DFT results

We ran r2SCAN with semicore states on a Ga atom (bonded to 4 O at 1.82 to 1.88 Å) (the higher in coupling of 2 such) in InGaZnO4 (amorphous, low density, 5.53 g/cm³) (defect-free, quenched sample 1) (remark: such values missed their lab check; a learned potential made the glass) and found that its gallium-71 quadrupolar coupling C_Q is 18.2 MHz.